Calculated properties

When alpha-CrO4Sr2 (space group I4/mmm, No. 139) is calculated with r2SCAN+U, the formation energy is -2.79 eV per atom.

When a random mixed crystal of ZnTe1−xSx (x = 0.378) (space group F-43m, No. 216) is calculated with r2SCAN+rVV10, the formation energy is -0.65 eV per atom.

When a random alloy of Mo0.875W0.125O3 (space group P21/c) is calculated with DFT (r2SCAN), the formation energy is -2.10 eV per atom.

When a random mixed crystal of Cu2Hg0.25Co0.75SnS4 (space group I-42m, No. 121) is calculated with DFT (r2SCAN), the formation energy is -0.44 eV per atom.

We ran r2SCAN+rVV10 on RaPb2I6 (space group C2/m) and found that its formation energy is -1.12 eV per atom.

When a random mixed crystal of CaxSr1−xO (x = 0.246) (space group Fm-3m, No. 225) is calculated with DFT (r2SCAN), the formation energy is -3.01 eV per atom.

We ran DFT (r2SCAN) on cuspidine-type Ga2La4O9 and found that its formation energy is -3.22 eV per atom.

We ran r2SCAN+rVV10 on a random mixed crystal of Cu2ZnSi0.25Ge0.75Te4 (space group I-42m, No. 121) and found that its formation energy is -0.20 eV per atom.

We ran DFT (r2SCAN) on cubic double perovskite GaO6SbSr2 and found that its formation energy is -2.46 eV per atom.

We ran r2SCAN+rVV10 on BiHoI6 (space group C2, No. 5) and found that its formation energy is -1.06 eV per atom.

When SeTa2Te2 (space group C2/m, No. 12) is calculated with r2SCAN+rVV10, the formation energy is -0.58 eV per atom.

When a random mixed crystal of IrxNi1−xGe (x = 0.5) (space group Pnma, No. 62) is calculated with DFT (r2SCAN), the formation energy is -0.33 eV per atom.

We ran r2SCAN+rVV10 on Br2Te2Zr (space group C2/m, No. 12) and found that its formation energy is -1.10 eV per atom.

When cubic perovskite SrCrO3 (space group Pm-3m) is calculated with DFT (r2SCAN), the formation energy is -2.68 eV per atom.

We ran DFT (r2SCAN) on a random mixed crystal of TaxNb1−xON (x = 0.75) (space group P2_1/c, No. 14) and found that its formation energy is -2.13 eV per atom.

When TiZr2 (space group P-62m, No. 189) is calculated with DFT (r2SCAN), the formation energy is 0.06 eV per atom.